r2SCAN with HSE06 band edges gives a substitutional Mg impurity at the C site in 3C-SiC [F-43m, #216] (remark: an unsure finite-size correction) a transition level above valence band (+4/+3) of 0.75 eV and a transition level below conduction band (+4/+3) of 1.47 eV.